Computed values

MoRuP (molybdenum ruthenium phosphide) (P-62m, #189) by DFT-r2SCAN => ⟨q_Bader⟩(Mo) 0.88 e, ⟨q_Bader⟩(Ru) -0.24 e, ⟨q_Bader⟩(P) -0.64 e
Cs₂PtNpO₆ (cesium platinum neptunium oxide) (I4/mmm, #139) by DFT-r2SCAN => ⟨q_Bader⟩(Cs) 0.88 e, ⟨q_Bader⟩(Pt) 1.40 e, ⟨q_Bader⟩(Np) 2.80 e, ⟨q_Bader⟩(O) -1.00 e
brown phase BaNd₂CuO₅ by r2SCAN+U => ⟨q_Bader⟩(Ba) 1.55 e, ⟨q_Bader⟩(Nd) 2.13 e, ⟨q_Bader⟩(Cu) 1.02 e, ⟨q_Bader⟩(O) -1.37 e
Sr₆PtAu₃ intermetallic (P2₁/c, #14) by DFT-r2SCAN => ⟨q_Bader⟩(Sr) 1.27 e, ⟨q_Bader⟩(Pt) -2.14 e, ⟨q_Bader⟩(Au) -1.83 e
Sr₆Sb₃P (P2₁/c, #14) by r2SCAN+rVV10 => ⟨q_Bader⟩(Sr) 1.40 e, ⟨q_Bader⟩(Sb) -2.08 e, ⟨q_Bader⟩(P) -2.13 e
Sr₂RhSi₃ (strontium rhodium silicide) (Fmmm, #69) by DFT-r2SCAN => ⟨q_Bader⟩(Sr) 1.39 e, ⟨q_Bader⟩(Rh) -1.37 e, ⟨q_Bader⟩(Si) -0.47 e
YSc2Cu (Pnma) by DFT-r2SCAN => ⟨q_Bader⟩(Y) 1.17 e, ⟨q_Bader⟩(Sc) 0.71 e, ⟨q_Bader⟩(Cu) -2.58 e
LaNiIr2 (R-3m) by DFT-r2SCAN => ⟨q_Bader⟩(La) 1.51 e, ⟨q_Bader⟩(Ni) 0.01 e, ⟨q_Bader⟩(Ir) -0.76 e